First-principles data

* In5Ga2P6As in R3m, neutral As-on-Ga antisite (next to 1 As and 3 P), 42-atom cell, from the pure elements: TM (remark: doubtful: it includes the strain energy of another functional's geometry) formation energy 1.90 eV
* Nb7V in I4/mmm, neutral V vacancy, 32-atom cell, V-rich: PET-OMAD-S (machine-learned potential) formation energy 2.38 eV
* Ca2MnPd9 in P4/mmm, neutral palladium vacancy (site 2 of 4), relative to the pure elements, supercell of 24 atoms: PET-OMat-S (machine-learned potential) formation energy 0.80 eV
* haydeeite (MgH6Cu3O6Cl2), neutral copper vacancy, relative to the pure elements, supercell of 36 atoms: DFT (PBEsol) formation energy 1.99 eV